Simulation summary

| compound | symmetry | theory | result |
|---|---|---|---|
| monoclinic CoCr3(PO4)4 | Pm, no. 6 | r²SCAN+U | modulus of elasticity in shear 67.0 GPa; modulus of elasticity 159 GPa; Poisson's ratio 0.18; ρ_calc 3.81 g/cc; bulk modulus under hydrostatic loading 83.5 GPa; elastic anisotropy index Aᵁ 0.11 |
| orthorhombic calcium copper zinc silicide CaCu2ZnSi | Imm2, no. 44 | r2SCAN meta-GGA | ρλ product along the least favorable axis 16.8 ×10⁻¹⁶ Ω m² |